Calculated properties

## cubic disodium sulfide, -2% (001) biaxial strain
PBEsol results
density: 1.944 g/cm³
mean NN distance: 2.788 Å
minimum first-shell distance around S: 2.788 Å
longest center-to-vertex distance in the S coordination polyhedron: 2.788 Å
strain perpendicular to the (001) plane: 1.251 %
measured: unstrained Na2S (cubic, Fm-3m): density = 1.856 g/cm³ (287 K)

## B2 PdCu, +3% (110) biaxial strain
PBEsol results
density: 10.52 g/cm³
mean NN distance: 2.546 Å
minimum first-shell distance around Cu: 2.546 Å
longest center-to-vertex distance in the Cu coordination polyhedron: 2.642 Å
strain perpendicular to the (110) plane: -2.637 %

## wurtzite ZnS (P63mc), +1.6% uniaxial strain along [0001]
PBE results
theoretical band gap: 2.0 eV
measured: unstrained ZnS (2H, P63mc): band gap = 3.91 eV (2 K, gap at Gamma)

## SrPd2Si2 (strontium palladium silicide) (I4/mmm)
PET-OMAD-S (machine-learned potential) results
Voigt–Reuss–Hill shear modulus: 44.62 GPa
E_Hill: 115.8 GPa
c11: 153.2 GPa
c12: 54.32 GPa
c13: 75.42 GPa
c33: 141.9 GPa